At the r2SCAN+rVV10 shifted to the HSE06 gap level, Zn2GeTe4 in #121 shows a static refractive index n(0) of 3.05, a high-frequency dielectric constant of 9.28, a refractive index at 589 nm of 3.89, a birefringence Δn at long wavelengths of 0.013, a Δn(589 nm) of 0.242 and a direct absorption edge (α = 1 μm⁻¹) of 1.67 eV. At the r2SCAN shifted to the HSE06 gap level, K2LaPrO4 in #10 shows a static refractive index n(0) of 1.84, a high-frequency dielectric constant of 3.39, a refractive index at 589 nm of 1.87, a birefringence Δn at long wavelengths of 0.094, a Δn(589 nm) of 0.103 and an Abbe number Vd of 36. At the r2SCAN+U shifted to the HSE06 gap level, MnTiV4O12 in #5 shows a static refractive index n(0) of 2.16, a high-frequency dielectric constant of 4.67, a refractive index at 589 nm of 2.32, a birefringence Δn at long wavelengths of 0.095, a Δn(589 nm) of 0.119 and a direct absorption edge (α = 1 μm⁻¹) of 2.34 eV. At the r2SCAN shifted to the HSE06 gap level, SrMg(CO3)2 in R-3 shows a static refractive index n(0) of 1.62, a high-frequency dielectric constant of 2.62, a refractive index at 589 nm of 1.63, a birefringence Δn at long wavelengths of 0.162, a Δn(589 nm) of 0.170 and an Abbe number Vd of 71. At the r2SCAN+rVV10 shifted to the HSE06 gap level, C3H6N8O in #14 shows a static refractive index n(0) of 1.76, a high-frequency dielectric constant of 3.10, a refractive index at 589 nm of 1.81, a birefringence Δn at long wavelengths of 0.425, a Δn(589 nm) of 0.480 and an Abbe number Vd of 21. According to r2SCAN+rVV10 shifted to the HSE06 gap, Rb2K3AgBr6 in #12 has a static refractive index n(0) of 1.67, a high-frequency dielectric constant of 2.80, a refractive index at 589 nm of 1.70, a birefringence Δn at long wavelengths of 0.014, a Δn(589 nm) of 0.016 and an Abbe number Vd of 35. According to r2SCAN+rVV10 shifted to the HSE06 gap, LiUBr2Cl4 in #5 has a static refractive index n(0) of 1.94, a high-frequency dielectric constant of 3.75, a refractive index at 589 nm of 2.02, a birefringence Δn at long wavelengths of 0.070, a Δn(589 nm) of 0.096 and an Abbe number Vd of 14. According to r2SCAN+U+rVV10 shifted to the HSE06 gap, Li2FeI4 in #111 has a static refractive index n(0) of 1.91, a high-frequency dielectric constant of 3.63, a refractive index at 589 nm of 1.96, a birefringence Δn at long wavelengths of 0.018, a Δn(589 nm) of 0.021 and an Abbe number Vd of 20. At the r2SCAN+rVV10 shifted to the HSE06 gap level, KTl2NbO4 in Pmn21 shows a static refractive index n(0) of 2.04, a high-frequency dielectric constant of 4.14, a refractive index at 589 nm of 2.12, a birefringence Δn at long wavelengths of 0.054, a Δn(589 nm) of 0.071 and an Abbe number Vd of 16. At the r2SCAN+rVV10 shifted to the HSE06 gap level, K3Pm3NpS8 in #166 shows a static refractive index n(0) of 2.05, a high-frequency dielectric constant of 4.21, a refractive index at 589 nm of 2.12, a birefringence Δn at long wavelengths of 0.140, a Δn(589 nm) of 0.164 and an Abbe number Vd of 22. According to r2SCAN+U shifted to the HSE06 gap, Na3Y2CrO6 in #12 has a static refractive index n(0) of 1.83, a high-frequency dielectric constant of 3.34, a refractive index at 589 nm of 1.86, a birefringence Δn at long wavelengths of 0.098, a Δn(589 nm) of 0.106 and an Abbe number Vd of 40. At the r2SCAN shifted to the HSE06 gap + spin-orbit coupling level, FrPb(CO3)F in #187 shows a static refractive index n(0) of 1.83, a high-frequency dielectric constant of 3.34, a refractive index at 589 nm of 1.87, a birefringence Δn at long wavelengths of 0.128, a Δn(589 nm) of 0.139 and an Abbe number Vd of 26. According to r2SCAN+U shifted to the HSE06 gap, BaTi6O12 in P-1 has a static refractive index n(0) of 2.39, a high-frequency dielectric constant of 5.70, a refractive index at 589 nm of 1.92, a birefringence Δn at long wavelengths of 0.466, a Δn(589 nm) of 0.751 and a direct absorption edge (α = 1 μm⁻¹) of 1.40 eV. At the r2SCAN+rVV10 shifted to the HSE06 gap level, C4H8Br2CdO4Pb2 in P-1 shows a static refractive index n(0) of 1.88, a high-frequency dielectric constant of 3.53, a refractive index at 589 nm of 1.93, a birefringence Δn at long wavelengths of 0.056, a Δn(589 nm) of 0.062 and an Abbe number Vd of 25. According to r2SCAN+rVV10 shifted to the HSE06 gap, C7H15NO4 in #4 has a static refractive index n(0) of 1.59, a high-frequency dielectric constant of 2.53, a refractive index at 589 nm of 1.60, a birefringence Δn at long wavelengths of 0.044, a Δn(589 nm) of 0.047 and an Abbe number Vd of 73. According to r2SCAN+rVV10 shifted to the HSE06 gap, K2PmPuTe4 in #10 has a static refractive index n(0) of 2.44, a high-frequency dielectric constant of 5.94, a refractive index at 589 nm of 2.75, a birefringence Δn at long wavelengths of 0.217, a Δn(589 nm) of 0.432 and a direct absorption edge (α = 1 μm⁻¹) of 2.00 eV.